rev-vdW-DF2 predicts that the band of the symmetric C-H stretch of CH3 bonded to Al (2 modes per cell) at the reacting site after the step Si-H* + AlMe3 → Si-AlMe2* + CH4 on (2×1)-reconstructed Si(100) surface with each dimer atom capped by a single H (supercell cross-section 1.2 nm²) (remark: the product may have lower forms) has a harmonic vibrational frequency (intensity-weighted average) of 2916 cm⁻¹.